DFT results

crystal & space group & case & functional & remark & result \\
\hline
Hf$_6$ScN$_8$ & #225 & neutral B in an interstitial position (B$_\text{i}$), 60-atom host supercell & rVV10 & doubtful & density of states N(E) averaged over approximately E$_F$ ± 0.4 eV 0.184 states/eV per atom \\
Sn$_4$RhLa$_2$ (010) & #38 & 9.2 Å thick film & DFT (r2SCAN) & - & density of states N(E) averaged over approximately E$_F$ ± 0.2 eV 0.552 states/eV per atom \\